First-principles data

LaTaCo [P4/nmm] by r2SCAN -> states at the Fermi level 0.79 per eV per atom
MgIr$_{2}$Ge [Cmcm] by r2SCAN -> plasma frequency 4.98 eV, rms Fermi velocity 4.52 ×10⁵ m/s, resistivity times mean free path 11.0 ×10⁻¹⁶ Ω m², lowest plasma frequency 2.78 eV, highest plasma frequency 6.32 eV, resistivity times mean free path along best axis 7.60 ×10⁻¹⁶ Ω m²
Y$_{6}$C$_{2}$ON$_{2}$ [C2/m] by r2SCAN -> field gradient Vzz (C) 0.47 ×10²¹ V/m², field gradient's asymmetry (C) 0.99, field gradient Vzz (O) -1.26 ×10²¹ V/m², field gradient's asymmetry (O) 0.80, quadrupole coupling size (O) 0.781 MHz, highest NQR line (O) 0.213 MHz
C$_{13}$H$_{19}$NO$_{3}$ [P$\bar{1}$] by r2SCAN+rVV10 -> field gradient Vzz (N) -7.50 ×10²¹ V/m², field gradient's asymmetry (N) 0.17, quadrupole coupling size (N) 3.71 MHz, highest NQR line (N) 2.94 MHz
Pd$_{5}$Bi$_{3}$ [Cmcm] by r2SCAN -> interband ε2 (3 eV) 13, interband ε2 (5 eV) 7.3
LaNb2Ru2 [I4/mmm] by r2SCAN -> bulk modulus 140 GPa
KMnThS$_{3}$ [Cmcm] by HSE06 -> calculated band gap 0.00 eV
Y$_{4}$SeS$_{5}$ [Immm] by r2SCAN+rVV10 -> elastic constant (C11) 137 GPa, elastic constant (C12) 49.2 GPa, elastic constant (C13) 50.7 GPa, elastic constant (C22) 140 GPa, elastic constant (C23) 41.7 GPa, elastic constant (C33) 133 GPa
RaLaBr5 [C2/c] by r2SCAN+rVV10 -> mean Bader charge (Ra) 1.63 e, mean Bader charge (La) 2.03 e, mean Bader charge (Br) -0.73 e
TaNiIrGa [I$\bar{4}$m2] by r2SCAN -> sizes of spin moments (with spin-orbit coupling, Ni) 0.64 μB, sizes of spin moments (with spin-orbit coupling, Ir) 0.16 μB, net spin moment (with spin-orbit coupling) 0.99 μB per formula unit
AcO(OH) [P2$_{1}$] by HSE06 -> calculated least direct gap 5.23 eV, calculated band gap with spin-orbit coupling 4.93 eV, calculated least direct gap with spin-orbit coupling 5.19 eV
antiperovskite Co$_{3}$SnC by r2SCAN -> log moment slope with log volume 1.05, hydrostatic bulk modulus 218 GPa
C$_{11}$H$_{14}$CuN$_{4}$O$_{7}$ [P$\bar{1}$] by r2SCAN+rVV10 -> magnetic moment 0.00 μB per atom
Mg$_{2}$ZnN$_{2}$ [C2/m] by r2SCAN -> shear modulus 45.5 GPa, Young's modulus 119 GPa, Poisson ratio 0.30, density 3.56 g/cm³, hydrostatic bulk modulus 93.6 GPa, universal anisotropy index 1.3
ScRuAl$_{2}$ [P2$_{1}$/m] by r2SCAN -> electrons per atom (filled shells, Sc 3d) 1.8, band centre from the Fermi level (filled shells, Sc 3d) -2.06 eV, electrons per atom (filled shells, Ru 4d) 7.6, band centre from the Fermi level (filled shells, Ru 4d) -2.39 eV, electrons per atom (filled shells, Al 3p) 2.2, band centre from the Fermi level (filled shells, Al 3p) -3.10 eV
K2IrH6 [Fm-3m] by r2SCAN -> electron density of states mass 2.9 m_e, effective density of conduction states at 300 K 1.2e+20 per cm³, distance to the next conduction band of its spin 3.82 eV, distance to the conduction bottom of the other spin 3.54 eV, hole density of states mass 40 m_e, effective density of valence states at 300 K 6.4e+21 per cm³
Ca$_{4}$CeTh$_{3}$As$_{8}$ [R$\bar{3}$m] by r2SCAN+rVV10 -> field gradient Vzz (Th) 7.05 ×10²¹ V/m², field gradient's asymmetry (Th) 0.07, quadrupole coupling size (Th) 530 MHz, highest NQR line (Th) 159 MHz
Ac$_{2}$Ag$_{2}$In [Cmmm] by r2SCAN -> colour CIELAB (L*) 79, colour CIELAB (a*) -1, colour CIELAB (b*) -1, colour CIELAB (C*) 1
Ce$_{3}$Tl [Pm$\bar{3}$m] by r2SCAN -> unscreened plasma energy of free electrons 1.73 eV, lowest plasmon 10.20 eV, plasmonic quality −ε1/ε2 at 633 nm 0.31, sunlight absorbed by an opaque piece 37 %, daylight through a 10 nm film 22 %, mean interband ε2 from 800 to 2500 nm 53
Y$_{5}$Mo$_{2}$O$_{12}$ [C2] by GW (G0W0@HSE06) -> calculated band gap 1.87 eV
TbNi4Au [F-43m] by r2SCAN -> nearest neighbours (Ni–Ni) 2.43 Å, nearest neighbours (Ni–Au) 2.87 Å, nearest neighbours (Tb–Ni) 2.87 Å
Ni$_{3}$Sb$_{2}$S$_{2}$ [I2$_{1}$3] by r2SCAN -> volume 17.2 Å³ per atom
Hf$_{2}$ZrCo [P4/mmm] by r2SCAN -> nearest neighbours (Hf–Co) 2.76 Å, nearest neighbours (Hf–Zr) 3.15 Å
Lu$_{3}$AuO$_{6}$ [P$\bar{1}$] by r2SCAN -> nearest neighbours (Au–O) 2.00 Å, nearest neighbours (Lu–O) 2.17 Å
C$_{7}$H$_{4}$OCl$_{2}$ [P2$_{1}$] by r2SCAN+rVV10 -> electron effective mass 3.40 electron masses
ScNi$_{8}$In$_{3}$ [P3m1] by r2SCAN -> electrons per atom (filled shells, Sc 3d) 2.0, band centre from the Fermi level (filled shells, Sc 3d) -2.39 eV, electrons per atom (filled shells, Ni 3d) 8.9, band centre from the Fermi level (filled shells, Ni 3d) -1.89 eV, electrons per atom (filled shells, In 5s) 1.2, band centre from the Fermi level (filled shells, In 5s) -6.63 eV
orthorhombic Bi2Ir2NbSc [Pmn21] by r2SCAN -> electron effective mass 0.32 electron masses
Ba$_{2}$Cu$_{3}$F$_{12}$ [P$\bar{1}$] by r2SCAN -> electron density of states mass 5.1 m_e, effective density of conduction states at 300 K 2.9e+20 per cm³, distance to the next conduction band of its spin 0.45 eV, hole mass 2.5 m_e, hole density of states mass 7.3 m_e, effective density of valence states at 300 K 5e+20 per cm³
Fr$_{3}$BiF$_{6}$ [P2$_{1}$/c] by r2SCAN -> energy above hull 0.0 meV/atom, density 6.31 g/cm³, formation energy with spin-orbit coupling -2.719 eV/atom
Ruddlesden–Popper Cs$_{2}$SnI$_{2}$Cl$_{2}$ by r2SCAN+rVV10 -> band centre from the valence band top (filled shells, I 5p) -2.10 eV, electrons per atom (filled shells, Cl 3p) 5.6, band centre from the valence band top (filled shells, Cl 3p) -3.82 eV
Li$_{2}$Co$_{3}$O$_{6}$ [Cc] by r2SCAN+U shifted to the HSE06 gap -> calculated onset above band gap 0.04 eV, onset of direct absorption at 10 per μm 2.77 eV, direct absorption at 589 nm 0.00 per μm, efficiency of an ideal solar cell 0.5 μm thick by direct absorption 8.5 %
Pb2SnSe3 [Immm] by r2SCAN + SOC -> valence spin splitting 0.00 meV, valence spin splitting coefficient α 0.00 eV Å, conduction spin splitting 0.00 meV, conduction spin splitting coefficient α 0.00 eV Å